ordered Ga0.2Al0.8As (space group No. 82), (210) facet by r2SCAN meta-GGA => E_vac − E_VBM 5.5 eV
Mn3CdSb4O14 (space group No. 152) by r2SCAN+U (remark: the magnetic order is undecided) => maximum magnetic moment on an individual atom 4.30 Bohr magnetons, μ_0M_s 0.22 T, min(E_non-FM) − EFM -3 meV per magnetic atom
Zr3Y2O9 (space group No. 2) by r2SCAN meta-GGA => static k value 26
Bi4Ti (space group No. 124) by r2SCAN+rVV10 => mean atomic volume 29 A^3/atom
Cu2TlAsS4 (space group No. 40) by HSE06 hybrid DFT => theoretical smallest direct gap 2.11 eV, theoretical band gap including spin-orbit coupling 2.03 eV, calculated density 4.91 g/cm3, ΔE vs. competing phases 31 meV per atom
Ca3Hg3Sb4 (space group I-43d), temperature: 300, bands: hse06, carriers: electrons, doping: 19 by phonons at Γ and the response to a field (r2SCAN) => relative permittivity εr (static, AMSET input) 47.9, effective polar optical phonon energy 10 meV
V3FeO8 (space group No. 38) by HSE06, on the structure from r2SCAN+U, of the electrons alone, at long wavelengths => real part of the refractive index 2.527, birefringence magnitude 0.259
PaAsSe (space group No. 129) by r2SCAN+rVV10 => bulk elastic modulus 94 GPa